Li-B codoped zincblende ZnO with 8.33% and 8.33% of the cations replaced, respectively, stress-free, one quasi-random Zn40Li4B4O48 cell
functional: r2SCAN+rVV10
effective CN of Zn: 3.9
d<sub>mean</sub>(Zn), bond length: 1.960 Å
effective CN of B: 3.5
d<sub>mean</sub>(B), bond length: 1.451 Å
effective CN of Li: 3.7
d<sub>mean</sub>(Li), bond length: 1.934 Å